First-principles data

[r²SCAN+rVV10] orthorhombic ordered Hg0.4Cd0.6Se0.6S0.4 (C222): modulus of elasticity in shear = 14 GPa, elastic modulus = 39 GPa